Task: estimate the r2SCAN result for W₆₇N₃₃ glass (remark: a learned potential made the glass).
Answer: ρ 15.9 g/cm3

Task: estimate the r2SCAN+rVV10 result for Ge₂₈Te₆₀Se₁₂ glass (remark: a learned potential made the glass).
Answer: optical relative permittivity ε_opt 14.4 and static relative permittivity 26.8

Task: estimate the r2SCAN+rVV10 result for amorphous Ge17In12Te71 (remark: a learned potential made the glass; this method failed its lab check; its conductivities tend to be low).
Answer: thermal conductivity at 100 K from Allen-Feldman theory 0.125 W/mK, thermal conductivity at 150 K from Allen-Feldman theory 0.129 W/mK, thermal conductivity at 200 K from Allen-Feldman theory 0.131 W/mK, thermal conductivity at 250 K from Allen-Feldman theory 0.132 W/mK, thermal conductivity at 400 K from Allen-Feldman theory 0.133 W/mK and thermal conductivity at 500 K from Allen-Feldman theory 0.133 W/mK

Task: estimate the HSE06 result for Ni on Te's site in amorphous TeO2 (remark: this method missed its lab check; a learned potential made the glass).
Answer: σ[ε_vert(+1→0) − E_VBM] over sites 0.33 eV and σ[ε_vert(-1→-2) − E_VBM] over sites 0.26 eV